Simulation summary

Compound & Space group & Method & Magnetic moment [μB/atom] \\
\hline
VOCl & Pmmn & vdW-DF2 & 0.67 \\